Calculated properties

Q: What does rev-vdW-DF2 give for Re2SSeTe2 [P3m1] (on the lattice of W2SSeTe2)?
A: The magnetic moment is 0.0 μB per atom.

Task: estimate the GGA-PBE result for CoFeNi2 [No. 99].
Answer: magnetic moment 1.4 μB per atom

Task: estimate the GGA-PBE result for double perovskite LiLa2RuO6 (remark: not the ground state).
Answer: magnetic moment 0.3 μB per atom

Task: estimate the LDA result for MnSe2 [No. 205] (collinear AFM, moments changing sign from one (111) plane to the next).
Answer: magnetic moment 0.0 μB per atom
Measurements on MnSe2 (P-3m1) find a saturation moment per atom of 1.3 μB (monolayer, film, approximate, MBE-grown on GaSe-seeded GaAs).